First-principles data

crystal, space group, case, theory, electron effective mass m* [m_0]
TiSiO₄, No. 13, at 16 GPa, MS2, 2.34
2H-CuAlO2, P63/mmc, -, GGA-PBE, 0.68